At the TPSS level, orthorhombic ordered Ba0.5Sr0.5RuO3 in Imm2 (remark: doubtful: it includes the strain energy of another functional's geometry) shows an E_f of -1.80 eV atom⁻¹.

According to GGA-PBEsol, hexagonal Co3Cu in P-6m2 has an E_f of 0.07 eV atom⁻¹.

According to rSCAN, cubic Sr2PbHfO6 in Fm-3m (remark: doubtful: it includes the strain energy of another functional's geometry) has an E_f of -2.80 eV atom⁻¹.

According to GGA-PBEsol, hexagonal InScO2 in P6_3/mmc has an E_f of -2.53 eV atom⁻¹.